DFT results

amorphous 5:1:6 indium-gallium-zinc oxide, In atom (bonded to 6 O; 2.62 Å from the defect) at interstitial H (charge -1; as H on metal; nearest metals Zn at 1.7 Å, In at 2.0 Å, In at 2.6 Å, Zn at 3.0 Å and Ga at 3.1 Å) by DFT (r2SCAN) (remark: not checked against measurements; a learned potential made the glass; usually not the lowest form at this charge; without the cell's charged background, about 0.2 eV higher per unit of positive charge; with the core hole its sign may differ) → initial-state In 1s binding-energy shift (relative to its element's mean in the defect-free film) 0.27 eV, initial-state In 1s binding-energy shift (relative to the same atom without the defect) 0.29 eV